Simulation summary

Within MS-B86bl, tetragonal SrMg2InGe in I4mm is found to have a density of states within about 0.2 eV of the Fermi level of 0.270 states/eV per atom.
Within DFT-r2SCAN, cubic Na2LiNiH6 in Fm-3m is found to have a density of states within about 0.2 eV of the Fermi level of 0.240 states/eV per atom, a shear modulus (Hill average) of 32.25 GPa, a Young's modulus (Hill average) of 76.59 GPa, an elastic constant C11 of 83.27 GPa, an elastic constant C12 of 19.62 GPa and an elastic constant C44 of 32.54 GPa.
Within WC, hexagonal vanadium monoselenide in P63/mmc (ε_biax = +2.4% in the (10-10) plane) (remark: not the ground state) is found to have a density of states within about 0.2 eV of the Fermi level of 0.994 states/eV per atom, a mean Fermi velocity of 2.129 10⁵ m/s, a spin polarisation near the Fermi level of 59.36 % and a largest spin moment on one atom of 2.309 μB.
hexagonal Ti6PdSe2 in P-62m (with the lattice vectors of Zr6PdSe2) was studied in DFT (LDA), where its density of states within about 0.2 eV of the Fermi level equals 0.969 states/eV per atom.
Within DFT-PBEsol, hexagonal Ni7Sn in P-6m2 (ε_biax = -3.6% in the (0001) plane) is found to have a density of states within about 0.2 eV of the Fermi level of 1.471 states/eV per atom, a spin polarisation near the Fermi level of -49.79 %, a largest spin moment on one atom of 0.392 μB, an energy relative to the unstrained cell of 40.58 meV/atom and a mean in-plane stress, positive in tension of -16.96 GPa.
tetragonal AgNi3Al4 in P4/mmm was studied in rMS-RPBEl, where its density of states within about 0.2 eV of the Fermi level equals 0.335 states/eV per atom.
hexagonal Gd3Ag3Si2Ge in P-62m was studied in DFT-HSE06, where its density of states within about 0.2 eV of the Fermi level equals 0.109 states/eV per atom, its spin polarisation near the Fermi level equals 5.14 % and its largest spin moment on one atom equals 7.061 μB.
Within DFT-PBEsol, tetragonal RhCuSn3 in I4mm is found to have a density of states within about 0.2 eV of the Fermi level of 0.583 states/eV per atom.
Within AM05, Ba2TiNbO6 in P4/mmm (+2.25% shear strain between [100] and [001]) is found to have a density of states within about 0.2 eV of the Fermi level of 0.202 states/eV per atom, an energy relative to the unstrained cell of 2.169 meV/atom and a shear stress of 2.376 GPa.
Within TPSS, tetragonal MnRh2Ga in I4/mmm (with the lattice vectors of VRh2Ga) is found to have a density of states within about 0.2 eV of the Fermi level of 0.864 states/eV per atom, a mean Fermi velocity of 3.029 10⁵ m/s, a spin polarisation near the Fermi level of 57.13 % and a largest spin moment on one atom of 3.185 μB.
orthorhombic Ti5Cr in Cmmm was studied in WC, where its density of states within about 0.2 eV of the Fermi level equals 1.274 states/eV per atom.
Within DFT-r2SCAN, tetragonal RhPt5 in P4/mmm (ε_biax = +1.5% in the (001) plane) is found to have a density of states within about 0.2 eV of the Fermi level of 1.770 states/eV per atom, an energy relative to the unstrained cell of 5.349 meV/atom and a mean in-plane stress, positive in tension of 3.549 GPa.
rhombohedral technetium hexafluoride in R-3 was studied in HSE06+D3(BJ), where its density of states within about 0.2 eV of the Fermi level equals 0.709 states/eV per atom.
monoclinic La3Ru2Zn4 in C2/m was studied in optB88-vdW, where its density of states within about 0.2 eV of the Fermi level equals 0.593 states/eV per atom.
orthorhombic HfTi2B4 in Immm was studied in DFT-HSE06, where its density of states within about 0.2 eV of the Fermi level equals 0.217 states/eV per atom, its shear modulus (Hill average) equals 235.1 GPa, its Young's modulus (Hill average) equals 531.8 GPa, its Poisson's ratio (Hill average) equals 0.131, its longitudinal speed of sound in a polycrystal equals 8.673 km/s and its transverse speed of sound in a polycrystal equals 5.652 km/s.
Zr2GaC MAX phase was studied in DFT-PBEsol, where its density of states within about 0.2 eV of the Fermi level equals 0.358 states/eV per atom.